Calculated properties

monoclinic AuGaS2 (C2/m); MACE-MPA-0 (machine-learned potential); frequency of the lowest Γ-point optical mode (negative values denote imaginary frequencies) -36.68 cm-1
monoclinic ordered GeS0.375Se0.5Te0.125 (Pm), applied [001]–[010] shear of +4.5%; GLLB-SC; hole effective mass (harmonic mean over directions) 0.506 m0